Formula & Symmetry & Case & Functional & Remark & Result \\
\hline
BaSrCa2Sb2 & I4mm & - & DFT (r2SCAN) & - & density ρ 4.180 g/cm^3; average nearest-neighbor distance 3.408 Å; avg. distance from Sr to its 13 NNs 3.946 Å; avg. distance from Ba to its 13 NNs 3.971 Å \\
Li5GaO4 & P2/m & on the lattice of Li5InO4 & DFT-LDA & - & calculated VBM–CBM gap 3.05 eV \\
rhombohedral bismuth iron oxide & R3c & (0001) biaxial strain, ε = -3% & hybrid DFT (HSE06) & - & calculated VBM–CBM gap 3.58 eV \\
tetragonal Lu₂O₂Sb & I4/mmm & - & DFT (PBEsol) & - & ΔHf -2.70 eV per atom \\
tetragonal F₄O₂Rb₂Se & I4/mmm & - & CAM-B3LYP & - & average volume per atom 17.8 A^3/atom \\
Ba2Zn4Bi3P & C222 & - & r²SCAN+SOC & doubtful: it includes the strain energy of another functional's geometry & ΔE_mix vs. I4/mmm BaZn₂Bi₂ and I4/mmm BaZn₂P₂ 23.55 meV atom⁻¹ \\
orthorhombic Al₂B₃N₅ & Imm2 & (001) biaxial strain, ε = +2% & B1WC & - & calculated VBM–CBM gap 4.31 eV \\
tetragonal HfO₈PbZr₂ & I4̄2m & - & HISS+SOC & - & calculated VBM–CBM gap 4.31 eV \\
monoclinic BrF₂IPdRb₂ & Pm & - & DFT (r2SCAN) & doubtful & harmonic mean of the directional hole effective masses 1.332 m₀ \\
tetragonal Ag₆CaMg₃Sc₂ & I4mm & - & DFT (r2SCAN) & - & density ρ 5.907 g/cm^3; average nearest-neighbor distance 2.892 Å; a 4.830 Å; cell parameter along the c axis 20.49 Å; avg. distance from Ca to its 14 NNs 3.235 Å; avg. distance from Mg to its 14 NNs 3.144 Å \\
monoclinic AuBrCl & P2₁/m & - & rVV10 & without LO-TO splitting & highest-frequency Γ mode without LO–TO splitting 227 cm^-1 \\
trigonal Ge₂O₆Ti & P3̄1m & - & DFT (PBEsol) & - & ΔHf -2.15 eV per atom \\
monoclinic AlAsIn₃PSb₂ & Cm & - & MACE-MPA-0 (machine-learned potential) & - & average volume per atom 30.1 A^3/atom \\
Mg2HgZn2S5 & R3m & on the lattice of Mg2HgZn2Se5 & hybrid DFT (HSE06) & - & lowest optical phonon frequency at Γ (imaginary shown as negative) 31.97 cm^-1 \\
Ag5In & C2/m & - & mBEEF & - & N(E) within ~0.2 eV of EF 0.281 states/eV per atom \\
hexagonal potassium diiodoaurate(I) & P6₃/mmc & - & hybrid DFT (HSE06) & - & calculated Eg^dir 4.113 eV \\